WC predicts that RbCsSc2S4 [P-6m2] has an average volume per atom of 24 Å³/atom. SG4 predicts that LuSiS [P4/nmm, #129] has an average volume per atom of 18 Å³/atom. SevenNet-l3i5 (machine-learned potential) gives AlGa3Sb2As2 [P3m1, #156] (under an applied pressure of 4 GPa) an average volume per atom of 25 Å³/atom. GFN1-xTB (tight binding) predicts that ordered GaP0.75Sb0.25 [R3m, #160] has an average volume per atom of 24 Å³/atom.